Computed values

PW91 gives Ba2Cu3LuO6 (P4/mmm, #123) (uniaxially strained by +0.8% along [001]) a strain energy of 0.299 meV per atom and a uniaxial tensile stress (negative in compression) of 0.786 GPa.

PET-OMat-S (machine-learned potential) predicts that HfZrO4 (Cmmm) (+1.6% uniaxial strain along [001], other dimensions held) has a strain energy of 4.545 meV per atom and a uniaxial tensile stress (negative in compression) of 6.896 GPa.

PBE gives hexagonal yttria (P-3m1, #164) (biaxial ε∥ = +3%, (11-20) plane) a strain energy of 14.09 meV per atom and a half-trace of the in-plane stress tensor (compression negative) of 5.573 GPa.

PBEsol predicts that AlGaN3Y (Imm2, #44) (biaxial ε∥ = +0.8%, (001) plane) has a strain energy of 1.796 meV per atom and a half-trace of the in-plane stress tensor (compression negative) of 3.416 GPa.

MACE-MPA-0 (machine-learned potential) predicts that Ba2MnSb4Ti (I-4m2, #119) (+1.5% [110]/[001] shear strain) has a strain energy of -0.592 meV per atom and a shear stress of 0.281 GPa.

PW91 predicts that gallium antimonide (biaxial ε∥ = +1.5%, (001) plane) has a strain energy of 2.790 meV per atom and a half-trace of the in-plane stress tensor (compression negative) of 1.095 GPa.

GFN1-xTB (tight binding) predicts that ordered Hf0.25Ti0.75O2 (C2/m, #12) (biaxial ε∥ = +2.4%, (001) plane) has a strain energy of 8.302 meV per atom and a half-trace of the in-plane stress tensor (compression negative) of 5.700 GPa.

PET-OMat-S (machine-learned potential) gives Al2Ni3Ti3 (Pm, #6) (uniaxially strained by -2% along [001]) a strain energy of 2.938 meV per atom and a uniaxial tensile stress (negative in compression) of -3.441 GPa.

PET-OMAD-S+D3(BJ) (machine-learned potential) predicts that ordered LiGa0.5Al0.5O2 (C2/m, #12) (+3% (010) biaxial strain, out-of-plane dimension fixed) has a strain energy of 14.86 meV per atom and a half-trace of the in-plane stress tensor (compression negative) of 9.096 GPa.

PET-MAD-S 1.6+D3(BJ) (machine-learned potential) gives ordered MoS0.5SeTe0.5 (P3m1, #156) (biaxial ε∥ = +1.5%, (0001) plane) a strain energy of 4.879 meV per atom and a half-trace of the in-plane stress tensor (compression negative) of 2.559 GPa.

PET-MAD-S 1.6 (machine-learned potential) predicts that a 2D sheet of ZIS (ε_biax = -2.4% in plane) has a strain energy of 13.80 meV per atom and a mean in-plane 2D stress (positive = tensile) of -5.172 N/m.

Tersoff (force field) predicts that zinc(II) oxide (uniaxially strained by +2.4% along [0001]) has a strain energy of 3.198 meV per atom and a uniaxial tensile stress (negative in compression) of 3.734 GPa.